Simulation summary

the aqueous conversion of [TaO(H2SiO4)(OH)3(H2O)]²⁻ (distorted octahedral, singlet, ligand bound by 1 O, protonated at O ×2) to [TaO(H3SiO4)(OH)4]²⁻ (octahedral, singlet, ligand bound by 1 O, protonated at O ×3) (balanced by liquid water; ligand, in any protonation state: silicate) was studied in PBE0-D3(BJ)/SMD//B3LYP-D4 with no outer waters (remark: not checked against measurements), where its standard Gibbs energy change at 25 °C equals -3.0 kJ/mol. the aqueous cleavage of the Ge-O bond of GeH2(GeH3)-OH (a cluster model of germanium) by OH⁻ (3 further explicit waters, etchant at 1 mol/L, associative path) was studied in ωB97M-V/C-PCM//B3LYP-D4 (remark: this method missed its lab check), where its Gibbs energy barrier at 25 °C (largest rise from the reactants or any minimum reached first) equals 35.6 kJ/mol and its log10 of the Eyring rate per bond in s⁻¹ (25 °C, 1 mol/L of etchant) equals 6.6. Al(CH3)Br* → Al(CH3)* + Br* over the clean Al-terminated D023-ZrAl3(110) surface was studied in optB88-vdW//rev-vdW-DF2 (remark: this method puts whole depositions too far uphill), where its reaction energy (each species adsorbed separately) equals -0.06 eV. The P_Si-P_Si associate in sinoite (disilicon dinitride oxide) (charge -1, spin 1/2, about C1 symmetry, nucleus: P with 1 O at 1.62 Å and 1 N at 1.73 Å, part of the defect and with the most spin) was studied in r2SCAN on HSE06 geometries (remark: this charge is never the stable one), where its net spin on the atom (in its Voronoi cell) equals 0.677 electrons. Within HSE06 on r2SCAN geometries, an H atom (of a hydroxyl; nearest O at 0.973 and 1.82 Å; its O has Zn at 2.04 Å (which has 5 O), Ga at 2.10 Å (5 O), Zn at 2.15 Å (5 O)) at interstitial H (charge -1; as a hydroxyl; nearest metals Zn at 2.5 Å, Ga at 2.5 Å, Zn at 2.6 Å, Ga at 2.7 Å and Zn at 2.8 Å) in amorphous phase of In-Ga-Zn-O with 1:1:2 cation stoichiometry (remark: such values missed their lab check, which had only other elements; a learned potential made the glass; metals trap two of the electrons, and in HSE06 such forms are almost never as stable as charge +1; includes a lasting rearrangement of the glass) is found to have a quadrupole coupling C_Q of ²H of 0.264 MHz and a field-gradient asymmetry η of 0.02. Within PBEsol on HSE06 geometries, the O_As-As_Ga associate in gallium arsenide (charge 0, spin 1/2, about C3v symmetry, nucleus: Ga with 4 As at 2.45 to 2.46 Å, 11.96 Å from the atom with the most spin, mean of 3 alike) (remark: this charge is never the stable one; the cell is far too small for this state; rough, as it's sensitive to the k-mesh; the isotropic part lacks core polarization) is found to have an isotropic ⁶⁹Ga hyperfine coupling a of 62.9 MHz and an axial ⁶⁹Ga hyperfine coupling b (A∥ = a + 2b) of 0.53 MHz. An O atom (bonded to 2 In and 2 Zn; 3.97 Å from the defect) at an O vacancy holding one H (charge -1; as H on metal; the missing O was bonded to 2 Ga and 2 Zn; nearest metals Zn at 1.8 Å, Zn at 2.2 Å, Ga at 2.7 Å, Ga at 3.1 Å and Ga at 3.4 Å) in amorphous In-Ga-Zn oxide (In:Ga:Zn = 1:3:6) was studied in r2SCAN meta-GGA (remark: not checked against measurements; a learned potential made the glass; it may ionize in a larger cell; metals trap two of the electrons, and in HSE06 such forms are almost never as stable as charge +1; without the cell's charged background, about 0.2 eV higher per unit of positive charge; with the core hole its sign may differ), where its initial-state O 1s binding-energy shift (relative to its element's mean in the defect-free film) equals -0.43 eV and its initial-state O 1s binding-energy shift (relative to the same atom without the defect) equals -0.16 eV. An O atom (bonded to C, and to 2 Co of the surface) of intact adsorbed tricarbonyl(1,3-cyclohexadiene)ruthenium on pristine cobalt (0001) substrate (coverage 1.19 per nm²) was studied in r2SCAN+rVV10, where its bond length O-C equals 1.25 Å, its shortest bond length O-Co (to the surface) equals 2.18 Å, its longest bond length O-Co (to the surface) equals 2.20 Å and its height above the adsorbate-free surface's top heavy atom equals 1.9 Å.